First-principles data

Calculations on a (110)-cut slab of LaNi<sub>3</sub>Zn<sub>2</sub> (approximately 12 Å thick, indexed in the unit cell of the ordered structure) with HSE06 yield a DOS within ~0.2 eV of E<sub>F</sub> of 0.440 states/eV per atom.
Calculations on Sc<sub>4</sub>Zr [I4/m, #87] with PBEsol yield a lowest ω<sub>opt</sub>(Γ) (< 0 if imaginary) of 121.2 1/cm.
With MACE-MPA-0 (machine-learned potential), we obtain for Hf<sub>3</sub>TiBi<sub>4</sub> [Pmmn, #59] (remark: doubtful: it includes the strain energy of another functional's geometry) a heat of formation of -0.17 eV/atom.
With LDA, we obtain for a (111)-cut slab of V (vanadium metal) (approximately 8 Å thick) a workfunction of 4.03 eV.
With HSE06, we obtain for InGa3N2As2 [Cm] a DOS within ~0.2 eV of E<sub>F</sub> of 0.134 states/eV per atom.
Calculations on O<sub>i</sub><sup>0</sup> in In<sub>3</sub>Ga<sub>2</sub>Sb<sub>5</sub> [Cm, #8] (30-site supercell) with r2SCAN+rVV10 yield a computed largest gap near E<sub>F</sub> of 0.309 eV and a computed HOMO-LUMO gap of 0.309 eV.
Calculations on a neutral K-on-Ag antisite in KAg2FeV2O8 [P-3] (42-atom cell) with BEEF-vdW (remark: not the ground state) yield a total magnetic moment per cell of 15 μB and a maximum site-projected spin moment of 3.950 μB.
Calculations on a Ca<sub>2</sub>MgAsSb(100) slab [Cmc2<sub>1</sub>, #36] (4.4 Å slab) with HSE06 yield a surface energy γ of 0.70 J m⁻².
With PBEsol, we obtain for Ga2PSb [Pmn21] a compression modulus of 64 GPa.
With MACE-MPA-0 (machine-learned potential), we obtain for P<sub>O</sub> (site 2 of 2) in BeH<sub>2</sub>O<sub>2</sub> [P2<sub>1</sub>2<sub>1</sub>2<sub>1</sub>, #19] (1 in every 16 substituted) a substitution energy of 6.32 eV.
Calculations on a (10-10)-cut slab of Hf<sub>6</sub>Sn<sub>2</sub>Ge (~13 Å thick, indexed on the ordered crystal's axes, outermost Sn replaced by Pb) with SCAN+rVV10 yield a workfunction of 4.11 eV.
With PBEsol, we obtain for a Nb<sub>8</sub>In(110) slab [I4/mmm, #139] (6.9 Å slab) a surface energy γ of 2.71 J m⁻².
With HSE06, we obtain for Au<sub>7</sub>Ag<sub>2</sub> [P-31m, #162] (remark: doubtful) a DOS within ~0.4 eV of E<sub>F</sub> of 0.285 states/eV per atom.
Calculations on Re<sub>W</sub> in tetragonal tungstic oxide [P4/nmm, #129] (1 in every 8 substituted) with MS0 yield a substitution energy of 2.63 eV.
With HSE06+D3(BJ), we obtain for TaMoS4 [Pc] a computed band gap of 0.00 eV.
Calculations on F<sub>i</sub><sup>0</sup> in K<sub>4</sub>H<sub>2</sub>ClBr [P2/m, #10] (32-site supercell) with LDA (remark: doubtful) yield a total magnetic moment per cell of 0.000 μB and a maximum site-projected spin moment of 0.000 μB.